Simulation summary

## amorphous InGaO_x (In/Ga = 3/1), O atom (bonded to 3 In and 1 Ga; 2.68 Å from the defect) at interstitial H (charge +1; as a hydroxyl; nearest metals In at 2.4 Å, Ga at 2.7 Å, In at 2.7 Å, In at 2.8 Å and In at 2.9 Å)
LAK on r2SCAN geometries results
remark: such values missed their lab check; a learned potential made the glass
NQCC C_Q for ¹⁷O: -2.23 MHz

## a-InGaZnO4 model prepared by cooling at 270 K/ps, O atom (bonded to 1 In, 1 Ga and 1 Zn; 3.71 Å from the defect) at an O vacancy (charge +2; the missing O was bonded to 3 In; nearest metals In at 2.3 Å, In at 2.5 Å, In at 2.7 Å, In at 3.2 Å and Ga at 3.5 Å)
HSE06 on r2SCAN geometries results
remark: such values missed their lab check; a learned potential made the glass
NQCC C_Q for ¹⁷O: 4.49 MHz

## amorphous In-Ga-Zn oxide (In:Ga:Zn = 2:1:2), O atom (bonded to 2 In and 2 Zn; 3.98 Å from the defect) at an O vacancy (charge +2; the missing O was bonded to 2 Ga and 1 Zn; nearest metals Zn at 2.1 Å, Ga at 2.3 Å, Ga at 2.8 Å, Zn at 3.1 Å and In at 3.1 Å)
HSE06 on r2SCAN geometries results
remark: such values missed their lab check; a learned potential made the glass
NQCC C_Q for ¹⁷O: 2.19 MHz

## Ga2O3 (amorphous), O atom (bonded to 3 Ga; 3.47 Å from the defect) at interstitial H (charge +1; as a hydroxyl; nearest metals Ga at 2.4 Å, Ga at 2.5 Å, Ga at 2.7 Å, Ga at 3.1 Å and Ga at 3.3 Å)
LAK on r2SCAN geometries results
remark: such values missed their lab check; a learned potential made the glass; includes a lasting rearrangement of the glass
NQCC C_Q for ¹⁷O: 6.56 MHz

## In-Ga-Zn oxide (amorphous, 1:2:1 metal atomic ratio), O atom (bonded to 1 In and 2 Ga; 3.95 Å from the defect) at an O vacancy holding two H (charge 0; as two H on metals; the missing O was bonded to 1 Ga and 3 Zn; nearest metals Zn at 1.7 Å, Zn at 1.9 Å, Zn at 1.9 Å, Ga at 2.4 Å and In at 3.5 Å)
DFT-r2SCAN results
remark: such values missed their lab check; a learned potential made the glass; includes a lasting rearrangement of the glass
NQCC C_Q for ¹⁷O: 6.16 MHz
EFG asymmetry parameter η: 0.49

## amorphous In-Ga-Zn oxide (In:Ga:Zn = 1:3:2), O atom (bonded to 2 Ga and 1 Zn; 3.63 Å from the defect) at an O vacancy (charge 0; the missing O was bonded to 1 In and 2 Ga; nearest metals Ga at 1.5 Å, Ga at 1.6 Å, In at 2.7 Å, Zn at 3.3 Å and In at 3.5 Å)
LAK on r2SCAN geometries results
remark: such values missed their lab check; a learned potential made the glass
NQCC C_Q for ¹⁷O: 5.01 MHz

## amorphous InZnO_x (In/Zn = 1/5), O atom (bonded to 4 Zn; 2.98 Å from the defect) at an O vacancy holding one H (charge -1; as H on metal; the missing O was bonded to 4 Zn; nearest metals Zn at 1.8 Å, Zn at 1.9 Å, Zn at 2.1 Å, Zn at 2.7 Å and Zn at 3.1 Å)
DFT-r2SCAN results
remark: such values missed their lab check; a learned potential made the glass; it may ionize in a larger cell; metals trap two of the electrons, and in HSE06 such forms are almost never as stable as charge +1
NQCC C_Q for ¹⁷O: -2.11 MHz
EFG asymmetry parameter η: 0.48

## In-Ga-Zn oxide (amorphous, 2:1:1 metal atomic ratio), O atom (bonded to 3 In and 1 Zn at 1.97 to 2.34 Å), defect-free, quenched sample 3
DFT-r2SCAN results
remark: such values missed their lab check; a learned potential made the glass
NQCC C_Q for ¹⁷O: -2.03 MHz
EFG asymmetry parameter η: 0.54

## In-Ga-Zn oxide (amorphous, 2:2:1 metal atomic ratio), O atom (bonded to 2 In, 1 Ga and 1 Zn at 1.94 to 2.24 Å) (the highest in coupling of 3 such), defect-free, quenched sample 1
DFT-r2SCAN results
remark: such values missed their lab check; a learned potential made the glass
NQCC C_Q for ¹⁷O: 2.75 MHz
EFG asymmetry parameter η: 0.70

## amorphous InZnO_x (In/Zn = 1/2), O atom (bonded to 1 In and 3 Zn; 2.59 Å from the defect) at interstitial H (charge +1; as a hydroxyl; nearest metals Zn at 2.5 Å, Zn at 2.6 Å, In at 2.6 Å, In at 2.6 Å and Zn at 2.8 Å)
DFT-r2SCAN results
remark: such values missed their lab check; a learned potential made the glass
NQCC C_Q for ¹⁷O: 2.16 MHz
EFG asymmetry parameter η: 0.82

## amorphous In-Ga-Zn oxide (In:Ga:Zn = 3:1:1), O atom (bonded to 3 In at 2.09 to 2.17 Å), defect-free, quenched sample 1
DFT-r2SCAN results
remark: such values missed their lab check; a learned potential made the glass
NQCC C_Q for ¹⁷O: 4.26 MHz
EFG asymmetry parameter η: 0.45

## In-Ga-Zn oxide (amorphous, 1:3:6 metal atomic ratio), O atom (bonded to 2 In and 1 Zn; 3.18 Å from the defect) at an O vacancy holding two H (charge +2; as one H on metal and a hydroxyl; the missing O was bonded to 1 Ga and 3 Zn; nearest metals Ga at 1.8 Å, Zn at 2.1 Å, Zn at 2.3 Å, Zn at 2.8 Å and Zn at 3.3 Å)
LAK on r2SCAN geometries results
remark: such values missed their lab check; a learned potential made the glass; the structure isn't a minimum in HSE06
NQCC C_Q for ¹⁷O: 5.45 MHz

## In-Ga-Zn oxide (amorphous, 3:2:1 metal atomic ratio), O atom (bonded to 3 In; to 3 In and 1 Zn without the defect; 3.59 Å from the defect) at interstitial H (charge -1; as a hydroxyl; nearest metals Zn at 2.3 Å, Ga at 2.5 Å, In at 2.7 Å, In at 2.7 Å and In at 2.7 Å)
LAK on r2SCAN geometries results
remark: such values missed their lab check; a learned potential made the glass; it may ionize in a larger cell; metals trap two of the electrons, and in HSE06 such forms are almost never as stable as charge +1; includes a lasting rearrangement of the glass
NQCC C_Q for ¹⁷O: 3.91 MHz

## In-Ga-Zn oxide (amorphous, 5:1:6 metal atomic ratio), O atom (bonded to 2 In and 1 Zn at 1.86 to 2.08 Å), defect-free, quenched sample 1
HSE06 on r2SCAN geometries results
remark: such values missed their lab check; a learned potential made the glass
NQCC C_Q for ¹⁷O: 3.44 MHz

## amorphous In-Ga-Zn oxide (In:Ga:Zn = 2:3:1), O atom (neighbours Ga at 1.85 Å (which has 4 O), Ga at 1.91 Å (4 O), In at 2.29 Å (5 O); 1.82 Å from the defect) at an O vacancy (charge +2; the missing O was bonded to 1 In, 2 Ga and 1 Zn; nearest metals Ga at 1.9 Å, Ga at 2.2 Å, Zn at 2.3 Å, In at 2.7 Å and Ga at 3.0 Å)
DFT-r2SCAN results
remark: such values missed their lab check; a learned potential made the glass
NQCC C_Q for ¹⁷O: 4.98 MHz
EFG asymmetry parameter η: 0.07

## amorphous In-Ga-Zn oxide (In:Ga:Zn = 4:1:1), O atom (bonded to 2 In and 1 Zn at 1.92 to 2.04 Å), defect-free, quenched sample 2
HSE06 on r2SCAN geometries results
remark: such values missed their lab check; a learned potential made the glass
NQCC C_Q for ¹⁷O: 5.20 MHz